Calculated properties

r2SCAN run on fluorine substituting for oxygen in amorphous indium gallium zinc oxide (In:Ga:Zn = 1:2:1), charge +1, as a fluoride ion, with F bonded to Ga at 1.95 Å, Ga at 2.05 Å, In at 2.46 Å (remark: a learned potential made the glass) finished: highest harmonic frequency from a partial Hessian of the defect atoms only = 390 1/cm, Bader charge on that F atom = -0.81 e
r2SCAN run on O interstitial defect in amorphous InGaZnO4, cooling rate = 270 K/ps, charge -2, as an oxide ion, with O bonded to Zn at 2.05 Å, In at 2.11 Å, In at 2.12 Å, Zn at 2.21 Å (remark: a learned potential made the glass) finished: highest harmonic frequency from a partial Hessian of the defect atoms only = 512 1/cm, Bader charge on that O atom = -1.28 e
r2SCAN run on N on O's site in amorphous In-Ga oxide (In:Ga = 1:1), charge -1, as a nitride ion, with N bonded to Ga at 1.94 Å, Ga at 1.94 Å, In at 2.15 Å, In at 2.46 Å (remark: a learned potential made the glass) finished: highest harmonic frequency from a partial Hessian of the defect atoms only = 642 1/cm, Bader charge on that N atom = -1.57 e
r2SCAN run on a-In-Zn-O (In:Zn = 1:2) containing an Cl_i defect, charge -1, as a chloride ion, with Cl bonded to Zn at 2.47 Å, Zn at 2.50 Å, Zn at 2.61 Å, In at 2.65 Å (remark: a learned potential made the glass) finished: highest harmonic frequency from a partial Hessian of the defect atoms only = 250 1/cm, Bader charge on that Cl atom = -0.66 e